Computed values

At the r²SCAN+U shifted to the HSE06 gap level, Na2Ni(SeO4)2·2H2O in P-1, No. 2 shows a photon energy at which the direct absorption coefficient reaches 1 μm⁻¹ of 5.74 eV, a calculated optical absorption onset relative to Eg of 0.42 eV, a photon energy at which the direct absorption coefficient reaches 10 μm⁻¹ of 6.32 eV, a linear absorption coefficient (direct transitions, 589 nm) of 0.00 per μm and an ideal PCE at 0.5 μm absorber thickness (direct transitions only) of 0.0 %.
According to r²SCAN+U+rVV10 shifted to the HSE06 gap, Cl4 Cs1 K1 Mn1 in P2_1/m, No. 11 has a photon energy at which the direct absorption coefficient reaches 1 μm⁻¹ of 5.62 eV, a calculated optical absorption onset relative to Eg of 0.28 eV, a photon energy at which the direct absorption coefficient reaches 10 μm⁻¹ of 6.57 eV, a linear absorption coefficient (direct transitions, 589 nm) of 0.00 per μm and an ideal PCE at 0.5 μm absorber thickness (direct transitions only) of 0.0 %.
At the r²SCAN+rVV10 shifted to the HSE06 gap level, C10H4Cl4N2O2 in C2/c, No. 15 shows a photon energy at which the direct absorption coefficient reaches 1 μm⁻¹ of 3.70 eV, a calculated optical absorption onset relative to Eg of 0.10 eV, a photon energy at which the direct absorption coefficient reaches 10 μm⁻¹ of 3.73 eV, a linear absorption coefficient (direct transitions, 589 nm) of 0.00 per μm and an ideal PCE at 0.5 μm absorber thickness (direct transitions only) of 0.5 %.
At the r²SCAN+rVV10 shifted to the HSE06 gap level, (HBr)(HI) in Cm shows a photon energy at which the direct absorption coefficient reaches 1 μm⁻¹ of 5.40 eV, a calculated optical absorption onset relative to Eg of 0.70 eV, a photon energy at which the direct absorption coefficient reaches 10 μm⁻¹ of 5.78 eV, a linear absorption coefficient (direct transitions, 589 nm) of 0.00 per μm and an ideal PCE at 0.5 μm absorber thickness (direct transitions only) of 0.0 %.
At the r²SCAN+rVV10 shifted to the HSE06 gap level, C3H7NO2S in P2_1/c, No. 14 shows a photon energy at which the direct absorption coefficient reaches 1 μm⁻¹ of 5.67 eV, a calculated optical absorption onset relative to Eg of 0.15 eV, a photon energy at which the direct absorption coefficient reaches 10 μm⁻¹ of 6.29 eV, a linear absorption coefficient (direct transitions, 589 nm) of 0.00 per μm and an ideal PCE at 0.5 μm absorber thickness (direct transitions only) of 0.0 %.
At the r²SCAN+rVV10 shifted to the HSE06 gap level, C10H7Cl2NO in P-1, No. 2 shows a photon energy at which the direct absorption coefficient reaches 1 μm⁻¹ of 3.37 eV, a calculated optical absorption onset relative to Eg of 0.07 eV, a photon energy at which the direct absorption coefficient reaches 10 μm⁻¹ of 3.66 eV, a linear absorption coefficient (direct transitions, 589 nm) of 0.00 per μm and an ideal PCE at 0.5 μm absorber thickness (direct transitions only) of 1.7 %.
At the r²SCAN shifted to the HSE06 gap level, Rb2SiF6 in P63mc shows a photon energy at which the direct absorption coefficient reaches 1 μm⁻¹ of 10.26 eV, a calculated optical absorption onset relative to Eg of 0.62 eV, a photon energy at which the direct absorption coefficient reaches 10 μm⁻¹ of 10.78 eV, a linear absorption coefficient (direct transitions, 589 nm) of 0.00 per μm and an ideal PCE at 0.5 μm absorber thickness (direct transitions only) of 0.0 %.
According to r²SCAN+rVV10 shifted to the HSE06 gap, alpha-P4S4 has a photon energy at which the direct absorption coefficient reaches 1 μm⁻¹ of 3.07 eV, a calculated optical absorption onset relative to Eg of 0.17 eV, a photon energy at which the direct absorption coefficient reaches 10 μm⁻¹ of 3.32 eV, a linear absorption coefficient (direct transitions, 589 nm) of 0.00 per μm and an ideal PCE at 0.5 μm absorber thickness (direct transitions only) of 3.8 %.
According to r²SCAN shifted to the HSE06 gap, O14 P4 Rh2 Sr1 in P-1, No. 2 has a photon energy at which the direct absorption coefficient reaches 1 μm⁻¹ of 3.74 eV, a calculated optical absorption onset relative to Eg of 0.28 eV, a photon energy at which the direct absorption coefficient reaches 10 μm⁻¹ of 4.15 eV, a linear absorption coefficient (direct transitions, 589 nm) of 0.00 per μm and an ideal PCE at 0.5 μm absorber thickness (direct transitions only) of 0.5 %.
At the r²SCAN shifted to the HSE06 gap level, Ca1 F8 In2 in C2/m, No. 12 shows a photon energy at which the direct absorption coefficient reaches 1 μm⁻¹ of 6.99 eV, a calculated optical absorption onset relative to Eg of 0.09 eV, a photon energy at which the direct absorption coefficient reaches 10 μm⁻¹ of 7.84 eV, a linear absorption coefficient (direct transitions, 589 nm) of 0.00 per μm and an ideal PCE at 0.5 μm absorber thickness (direct transitions only) of 0.0 %.
According to r²SCAN+rVV10 shifted to the HSE06 gap, Ba3GaS4Br in Pnma has a photon energy at which the direct absorption coefficient reaches 1 μm⁻¹ of 4.39 eV, a calculated optical absorption onset relative to Eg of 0.32 eV, a photon energy at which the direct absorption coefficient reaches 10 μm⁻¹ of 4.79 eV, a linear absorption coefficient (direct transitions, 589 nm) of 0.00 per μm and an ideal PCE at 0.5 μm absorber thickness (direct transitions only) of 0.0 %.
According to r²SCAN+rVV10 shifted to the HSE06 gap, C11H18N6 in P-1 has a photon energy at which the direct absorption coefficient reaches 1 μm⁻¹ of 5.92 eV, a calculated optical absorption onset relative to Eg of 0.06 eV, a photon energy at which the direct absorption coefficient reaches 10 μm⁻¹ of 6.10 eV, a linear absorption coefficient (direct transitions, 589 nm) of 0.00 per μm and an ideal PCE at 0.5 μm absorber thickness (direct transitions only) of 0.0 %.
According to r²SCAN+U shifted to the HSE06 gap, Mg1 Mn1 O12 P4 in C2/c, No. 15 has a photon energy at which the direct absorption coefficient reaches 1 μm⁻¹ of 6.36 eV, a calculated optical absorption onset relative to Eg of 0.54 eV, a photon energy at which the direct absorption coefficient reaches 10 μm⁻¹ of 8.39 eV, a linear absorption coefficient (direct transitions, 589 nm) of 0.00 per μm and an ideal PCE at 0.5 μm absorber thickness (direct transitions only) of 0.0 %.
At the r²SCAN shifted to the HSE06 gap level, Rb3VO3S in P21/m shows a photon energy at which the direct absorption coefficient reaches 1 μm⁻¹ of 4.44 eV, a calculated optical absorption onset relative to Eg of 0.05 eV, a photon energy at which the direct absorption coefficient reaches 10 μm⁻¹ of 4.49 eV, a linear absorption coefficient (direct transitions, 589 nm) of 0.00 per μm and an ideal PCE at 0.5 μm absorber thickness (direct transitions only) of 0.0 %.
At the r²SCAN+rVV10 shifted to the HSE06 gap level, Ba1 F1 Se1 in C2/m, No. 12 shows a photon energy at which the direct absorption coefficient reaches 1 μm⁻¹ of 3.08 eV, a calculated optical absorption onset relative to Eg of 0.14 eV, a photon energy at which the direct absorption coefficient reaches 10 μm⁻¹ of 3.55 eV, a linear absorption coefficient (direct transitions, 589 nm) of 0.00 per μm and an ideal PCE at 0.5 μm absorber thickness (direct transitions only) of 3.6 %.
At the r²SCAN shifted to the HSE06 gap level, Zr3O3N2 in Cmcm shows a photon energy at which the direct absorption coefficient reaches 1 μm⁻¹ of 4.22 eV, a calculated optical absorption onset relative to Eg of 0.14 eV, a photon energy at which the direct absorption coefficient reaches 10 μm⁻¹ of 4.40 eV, a linear absorption coefficient (direct transitions, 589 nm) of 0.00 per μm and an ideal PCE at 0.5 μm absorber thickness (direct transitions only) of 0.0 %.
At the r²SCAN+U+rVV10 shifted to the HSE06 gap level, Cs3TlMn2Cl8 in P-3m1 shows a photon energy at which the direct absorption coefficient reaches 1 μm⁻¹ of 4.96 eV, a calculated optical absorption onset relative to Eg of 0.07 eV, a photon energy at which the direct absorption coefficient reaches 10 μm⁻¹ of 4.96 eV, a linear absorption coefficient (direct transitions, 589 nm) of 0.00 per μm and an ideal PCE at 0.5 μm absorber thickness (direct transitions only) of 0.0 %.
At the r²SCAN+rVV10 shifted to the HSE06 gap level, CH7N7O4 in Pc, No. 7 shows a photon energy at which the direct absorption coefficient reaches 1 μm⁻¹ of 4.17 eV, a calculated optical absorption onset relative to Eg of 0.51 eV, a photon energy at which the direct absorption coefficient reaches 10 μm⁻¹ of 4.38 eV, a linear absorption coefficient (direct transitions, 589 nm) of 0.00 per μm and an ideal PCE at 0.5 μm absorber thickness (direct transitions only) of 0.2 %.
According to r²SCAN+rVV10 shifted to the HSE06 gap, C14H11NO2S in P-1 has a photon energy at which the direct absorption coefficient reaches 1 μm⁻¹ of 4.60 eV, a calculated optical absorption onset relative to Eg of 0.01 eV, a photon energy at which the direct absorption coefficient reaches 10 μm⁻¹ of 4.71 eV, a linear absorption coefficient (direct transitions, 589 nm) of 0.00 per μm and an ideal PCE at 0.5 μm absorber thickness (direct transitions only) of 0.0 %.
At the r²SCAN shifted to the HSE06 gap level, O2 Rb1 Tb1 in R-3m, No. 166 (remark: 4f levels left out) shows a photon energy at which the direct absorption coefficient reaches 1 μm⁻¹ of 5.21 eV, a calculated optical absorption onset relative to Eg of 0.17 eV, a photon energy at which the direct absorption coefficient reaches 10 μm⁻¹ of 5.50 eV, a linear absorption coefficient (direct transitions, 589 nm) of 0.00 per μm and an ideal PCE at 0.5 μm absorber thickness (direct transitions only) of 0.0 %.
At the r²SCAN+rVV10 shifted to the HSE06 gap level, Rb1 S2 Y1 in R-3m, No. 166 shows a photon energy at which the direct absorption coefficient reaches 1 μm⁻¹ of 4.00 eV, a calculated optical absorption onset relative to Eg of 0.73 eV, a photon energy at which the direct absorption coefficient reaches 10 μm⁻¹ of 4.04 eV, a linear absorption coefficient (direct transitions, 589 nm) of 0.00 per μm and an ideal PCE at 0.5 μm absorber thickness (direct transitions only) of 0.0 %.
At the r²SCAN+U+rVV10 shifted to the HSE06 gap level, As2 F13 Fe1 H3 O1 in Pnma, No. 62 shows a photon energy at which the direct absorption coefficient reaches 1 μm⁻¹ of 5.67 eV, a calculated optical absorption onset relative to Eg of 2.37 eV, a photon energy at which the direct absorption coefficient reaches 10 μm⁻¹ of 7.63 eV, a linear absorption coefficient (direct transitions, 589 nm) of 0.00 per μm and an ideal PCE at 0.5 μm absorber thickness (direct transitions only) of 0.1 %.
According to r²SCAN shifted to the HSE06 gap with spin–orbit coupling, CsLiPbCl4 in P21/m has a photon energy at which the direct absorption coefficient reaches 1 μm⁻¹ of 4.40 eV, a calculated optical absorption onset relative to Eg of 0.09 eV, a photon energy at which the direct absorption coefficient reaches 10 μm⁻¹ of 4.40 eV, a linear absorption coefficient (direct transitions, 589 nm) of 0.00 per μm and an ideal PCE at 0.5 μm absorber thickness (direct transitions only) of 0.0 %.
According to r²SCAN shifted to the HSE06 gap, Ba2TbNbO6 in I4/m (remark: 4f levels left out) has a photon energy at which the direct absorption coefficient reaches 1 μm⁻¹ of 4.78 eV, a calculated optical absorption onset relative to Eg of 0.18 eV, a photon energy at which the direct absorption coefficient reaches 10 μm⁻¹ of 4.95 eV, a linear absorption coefficient (direct transitions, 589 nm) of 0.00 per μm and an ideal PCE at 0.5 μm absorber thickness (direct transitions only) of 0.0 %.